First-principles data

Calculations on NMe3 adsorbed on bare TiN(100) (undissociated, 0.86 molecules/nm²) with r2SCAN+rVV10 yield a net Bader charge on the adsorbate of -0.02 e and a work function change on adsorption of -0.57 eV.
With rev-vdW-DF2, we obtain for Ti(CH3CH(CH2)CH3)F3 adsorbed on Al-terminated Al3Ti(110) a net Bader charge on the adsorbate of -1.98 e, a work function change on adsorption (one adsorbate per 1.4 nm²) of -0.12 eV and a highest harmonic wavenumber of the adsorbate of 3003 cm-1.
Calculations on CF₂ on pristine hexagonal wurtzite ZnO(10-10) (undissociated, 0.75 molecules/nm²) with r2SCAN+rVV10 (remark: a bond of the surface opens) yield a net Bader charge on the adsorbate of 0.09 e and a vacuum level shift on adsorption of 0.38 eV.
With r2SCAN+rVV10, we obtain for adsorbed N₂O on the hydroxylated (-111) surface of monoclinic HfO₂, with 2.3 terminal and 2.3 bridging OH groups per nm² (undissociated, 0.76 molecules/nm²) a net Bader charge on the adsorbate of 0.00 e and a vacuum level shift on adsorption of -0.15 eV.
Calculations on GeH4 adsorbed on hydroxylated bixbyite Y2O3(111), with 3.1 bridging OH per nm² (coverage 0.52 per nm², intact) with r2SCAN+rVV10 yield a net Bader charge on the adsorbate of -0.01 e and a vacuum level shift on adsorption of -0.10 eV.
With rev-vdW-DF2, we obtain for CH₃CH₂CH₂CH₂ on Ru(10-11) a net Bader charge on the adsorbate of -0.24 e, a work function change on adsorption (one adsorbate per 0.93 nm²) of -0.93 eV and a highest harmonic wavenumber of the adsorbate of 3016 cm-1.
With r2SCAN+rVV10, we obtain for H₂O* on diamond(100)-2×1 with singly H-terminated dimer atoms (undissociated, 0.99 molecules/nm²) a net Bader charge on the adsorbate of -0.01 e and a vacuum level shift on adsorption of 0.18 eV.
With rev-vdW-DF2, we obtain for AlH3(N(CH3)3) adsorbed on Mo(110) precovered with 10.7 F per nm² (surface cell area 1.12 nm²) (remark: the layer rearranges into a higher form than its reference, and a lower one may exist; an adsorbed state may be short-lived; it may split as it lands; the layer has a lower arrangement that the search missed) a net Bader charge on the adsorbate of 0.32 e, a work function change on adsorption of -1.83 eV and a highest harmonic wavenumber of the adsorbate of 3045 cm-1.
Calculations on CH₃CHCH₃ adsorbed on the Ni/Si-terminated NiSi(111) surface with rev-vdW-DF2 yield a net Bader charge on the adsorbate of -0.60 e, a work function change on adsorption (one adsorbate per 1.16 nm²) of -0.29 eV and a highest harmonic wavenumber of the adsorbate of 2990 cm-1.
Calculations on atomic Cl adsorbed on fluorinated rutile GeO2(110), with 5.6 terminal F and 5.6 bridging F per nm² (adsorbate loading of 0.93 per nm²) with r2SCAN+rVV10 yield a net Bader charge on the adsorbate of 0.00 e, a vacuum level shift on adsorption of 0.03 eV and a magnitude of the adsorbate's Hirshfeld spin moment of 0.96 μB.
With r2SCAN+rVV10, we obtain for SiH₄/InP(100)-(2×2), P dimers with one H apiece (undissociated, 0.72 molecules/nm²) a net Bader charge on the adsorbate of -0.02 e and a vacuum level shift on adsorption of -0.08 eV.
Calculations on Cu(hfac)(vtms) adsorbed on Al-terminated θ-CuAl2(001) precovered with 15.9 Al per nm² (1.83 nm² cell, hfac: hexafluoroacetylacetonate, vtms: vinyltrimethylsilane, SiC5H12) with rev-vdW-DF2 (remark: the surface itself rearranges; a bond is so stretched that an adsorbate may be little more than its pieces; an adsorbed state may be short-lived; it may split as it lands) yield a net Bader charge on the adsorbate of -2.48 e, a work function change on adsorption of 0.06 eV and a highest harmonic wavenumber of the adsorbate of 3088 cm-1.
With rev-vdW-DF2, we obtain for Si₂Cl₆* on Si-terminated tetragonal MoSi₂(112) with O* preadsorbed at 9.7 nm⁻² (surface cell area 1.24 nm²) (remark: the surface itself rearranges; the layer rearranges into a lower form than its reference; the search may have missed a lower arrangement of the layer; may include a further rebuilding of the surface) a net Bader charge on the adsorbate of 0.03 e, a work function change on adsorption of -0.42 eV and a highest harmonic wavenumber of the adsorbate of 590 cm-1.
Calculations on ZrCp(NMe2)3 adsorbed on Si(111), with one CH3 on each top Si atom (coverage 0.87 per nm², intact) with r2SCAN+rVV10 yield a net Bader charge on the adsorbate of 0.00 e and a vacuum level shift on adsorption of -0.03 eV.
With rev-vdW-DF2, we obtain for Rh(CH₂CHCHCH₂) on Rh(211) a net Bader charge on the adsorbate of -0.02 e, a work function change on adsorption (one adsorbate per 1.07 nm²) of -0.58 eV and a highest harmonic wavenumber of the adsorbate of 3092 cm-1.
Calculations on Ir(cyclo-CCHCHCHCH)(C₂H₄)₂ adsorbed on the Ir(111) surface with rev-vdW-DF2 yield a net Bader charge on the adsorbate of 0.10 e, a work function change on adsorption (one adsorbate per 1.61 nm²) of -1.07 eV and a highest harmonic wavenumber of the adsorbate of 3121 cm-1.